Calculated properties

InGaZnO4 in the amorphous state, 24 Ga atoms, defect-free, quenched sample 7 | r²SCAN (remark: not checked against measurements; a learned potential made the glass) | σ of the initial-state Ga 1s CLS over atoms 0.30 eV | minimum minus mean Ga 1s binding energy in the initial-state approximation -0.47 eV | maximum initial-state Ga 1s binding-energy shift relative to the mean over these atoms 0.64 eV
non-crystalline In–Ga–Zn oxide with [In]:[Ga]:[Zn] = 10:1:1, 6 Ga atoms, defect-free, quenched sample 2 | r²SCAN (remark: not checked against measurements; a learned potential made the glass) | σ of the initial-state Ga 1s CLS over atoms 0.13 eV | minimum minus mean Ga 1s binding energy in the initial-state approximation -0.13 eV | maximum initial-state Ga 1s binding-energy shift relative to the mean over these atoms 0.20 eV
amorphous In-Ga mixed oxide with a molar In-to-Ga ratio of 2:1, 24 Ga atoms, defect-free, quenched sample 2 | r²SCAN (remark: not checked against measurements; a learned potential made the glass) | σ of the initial-state Ga 1s CLS over atoms 0.20 eV | minimum minus mean Ga 1s binding energy in the initial-state approximation -0.34 eV | maximum initial-state Ga 1s binding-energy shift relative to the mean over these atoms 0.43 eV
amorphous In-Ga-Zn oxide (In:Ga:Zn = 1:2:1), 36 Ga atoms, defect-free, quenched sample 3 | r²SCAN (remark: not checked against measurements; a learned potential made the glass) | σ of the initial-state Ga 1s CLS over atoms 0.25 eV | minimum minus mean Ga 1s binding energy in the initial-state approximation -0.49 eV | maximum initial-state Ga 1s binding-energy shift relative to the mean over these atoms 0.42 eV
non-crystalline In–Ga–Zn oxide with [In]:[Ga]:[Zn] = 2:2:1, 28 Ga atoms, defect-free, quenched sample 6 | r²SCAN (remark: not checked against measurements; a learned potential made the glass) | σ of the initial-state Ga 1s CLS over atoms 0.18 eV | minimum minus mean Ga 1s binding energy in the initial-state approximation -0.41 eV | maximum initial-state Ga 1s binding-energy shift relative to the mean over these atoms 0.32 eV
amorphous In-Ga mixed oxide with a molar In-to-Ga ratio of 1:2, 48 Ga atoms, defect-free, quenched sample 2 | r²SCAN (remark: not checked against measurements; a learned potential made the glass) | σ of the initial-state Ga 1s CLS over atoms 0.22 eV | minimum minus mean Ga 1s binding energy in the initial-state approximation -0.43 eV | maximum initial-state Ga 1s binding-energy shift relative to the mean over these atoms 0.55 eV
amorphous Ga-Zn mixed oxide with a molar Ga-to-Zn ratio of 5:1, 60 Ga atoms, defect-free, quenched sample 2 | r²SCAN (remark: not checked against measurements; a learned potential made the glass) | σ of the initial-state Ga 1s CLS over atoms 0.30 eV | minimum minus mean Ga 1s binding energy in the initial-state approximation -0.95 eV | maximum initial-state Ga 1s binding-energy shift relative to the mean over these atoms 0.54 eV